Calculated properties

When the initial uptake of RuO4 after the inhibitor 1,3-dimethylimidazol-2-ylidene (100 Pa; a full layer wherever it stays) on clean TiN(100) versus NH2/NH-terminated amorphous Si3N4 (4.3 and 4.3 nm⁻², respectively) (10 Pa precursor partial pressure) is calculated with transition-state theory on r2SCAN+rVV10 (no better than guessing on published processes) (remark: this method missed its lab check on sticking probabilities; first steps on ideal surfaces, not a film's selectivity; one patch of a glass that a learned potential made; the limits are for a further step that takes 1 s or no time; the slab has a lower form; this approach missed its lab check on selectivity; uptake on TiN(100) is rough), the log₁₀ of uptake rate on TiN(100) over Si3N4 (lower limit, 150 °C) is 7.5, the log₁₀ of uptake rate on TiN(100) over Si3N4 (lower limit, 250 °C) is 6.9, the log₁₀ of uptake rate on TiN(100) over Si3N4 (lower limit, 350 °C) is 6.4, the upper limit of the common logarithm of the ratio of the uptake rate on the (100) surface of TiN to that on Si3N4 at 150 °C is 10.4, the upper limit of the common logarithm of the ratio of the uptake rate on the (100) surface of TiN to that on Si3N4 at 250 °C is 9.2 and the upper limit of the common logarithm of the ratio of the uptake rate on the (100) surface of TiN to that on Si3N4 at 350 °C is 8.4.